Simulation summary

tetragonal NaBaZrBiO<sub>6</sub> (P4/nmm) / MACE-MPA-0+D3(BJ) (machine-learned potential) / ΔH<sub>f</sub> -2.39 eV per atom
cubic zirconium nitride fluoride (F-43m) / rSCAN / ΔH<sub>f</sub> -2.67 eV per atom
tetragonal BaIn<sub>2</sub> (P4/nmm) / PBEsol / ΔH<sub>f</sub> -0.49 eV per atom
Li2CoRhO4 (C2/m) / LDA (remark: doubtful: it includes the strain energy of another functional's geometry) / ΔH<sub>f</sub> -1.61 eV per atom
trigonal TaGeC<sub>2</sub> (P3m1), P3m1 ordering, 12% unlike pairs / MACE-MPA-0 (machine-learned potential) / ΔH<sub>f</sub> 0.17 eV per atom
orthorhombic Ta<sub>3</sub>Al<sub>5</sub> (Pmmm) / LDA (remark: doubtful: it includes the strain energy of another functional's geometry) / ΔH<sub>f</sub> -0.22 eV per atom
MnNiCl4 (P4/nbm) / vdW-DF2 / ΔH<sub>f</sub> -1.13 eV per atom
trigonal VNbS<sub>2</sub>Se<sub>2</sub> (P3m1) / PBE (remark: doubtful: it includes the strain energy of another functional's geometry) / ΔH<sub>f</sub> -0.90 eV per atom
CdMn2O4 (Fddd) / revPBE (remark: doubtful: it includes the strain energy of another functional's geometry) / ΔH<sub>f</sub> -1.43 eV per atom
CdZn3Se4 (R3m) / PBEsol / ΔH<sub>f</sub> -0.57 eV per atom
GaB2N2P (Amm2) / SevenNet-0 (machine-learned potential) (remark: doubtful: it includes the strain energy of another functional's geometry) / ΔH<sub>f</sub> -0.25 eV per atom
NaPt4Sb2 (R-3m) / r2SCAN / ΔH<sub>f</sub> -0.33 eV per atom
rhombohedral Sn<sub>3</sub>Si<sub>4</sub>Ge<sub>7</sub> (R3m), R3m ordering, 43% unlike pairs / PBEsol / ΔH<sub>f</sub> 0.08 eV per atom
rhombohedral Cd<sub>2</sub>AsCl (R-3m) / LDA / ΔH<sub>f</sub> -0.39 eV per atom
Ge4SSeTe2 (Pm) / AM05 / ΔH<sub>f</sub> -0.12 eV per atom
tetragonal Mg<sub>2</sub>LaTaO<sub>6</sub> (P4/mmm) / SevenNet-l3i5 (machine-learned potential) / ΔH<sub>f</sub> -1.99 eV per atom
KGdSn2O6 (P4/mmm) / PBEsol / ΔH<sub>f</sub> -2.16 eV per atom
Ag3Cu2NiSn2 (Amm2) / LDA (remark: doubtful: it includes the strain energy of another functional's geometry) / ΔH<sub>f</sub> 0.04 eV per atom
Mg4CdO5 (I4/mmm) / SevenNet-l3i5 (machine-learned potential) / ΔH<sub>f</sub> -2.29 eV per atom
tetragonal Ag<sub>2</sub>GaAlTe<sub>4</sub> (I-4) / PBE / ΔH<sub>f</sub> -0.33 eV per atom
monoclinic Hf<sub>2</sub>ZrNiSi<sub>4</sub> (Pm) / PET-OMat-S (machine-learned potential) / ΔH<sub>f</sub> -0.58 eV per atom
Mg4ZnS5 (I4/m) / PBE / ΔH<sub>f</sub> -1.24 eV per atom
novgorodovaite (CaCH<sub>2</sub>O<sub>3</sub>Cl) / BLYP (remark: doubtful: it includes the strain energy of another functional's geometry) / ΔH<sub>f</sub> -1.73 eV per atom
Sn5ZnSe6 (R3) / PET-MAD-S 1.6 (machine-learned potential) / ΔH<sub>f</sub> -0.32 eV per atom
trigonal Au<sub>2</sub>Ag<sub>2</sub>In (P3m1) / PBE (remark: doubtful: it includes the strain energy of another functional's geometry) / ΔH<sub>f</sub> 0.03 eV per atom
trigonal ZrSi<sub>4</sub>C<sub>3</sub>Ge<sub>2</sub> (P3m1) / MACE-MPA-0 (machine-learned potential) / ΔH<sub>f</sub> -0.06 eV per atom
trigonal Ti<sub>4</sub>Al<sub>2</sub>CN (P-3m1) / PBE (remark: doubtful: it includes the strain energy of another functional's geometry) / ΔH<sub>f</sub> -0.96 eV per atom
tetragonal TaNbSe<sub>5</sub> (I4mm) / PBE / ΔH<sub>f</sub> -0.25 eV per atom
Sn2AlTaO6 (P4/mmm) / SevenNet-l3i5 (machine-learned potential) / ΔH<sub>f</sub> -2.13 eV per atom
orthorhombic Al<sub>2</sub>V<sub>3</sub>Mo<sub>3</sub> (Pmm2) / PET-OMat-S (machine-learned potential) / ΔH<sub>f</sub> -0.14 eV per atom
tetragonal RuPdNi<sub>2</sub>Si<sub>8</sub> (P4/mmm) / PBE / ΔH<sub>f</sub> -0.33 eV per atom
orthorhombic CdAs (Pbca) / PBE / ΔH<sub>f</sub> -0.08 eV per atom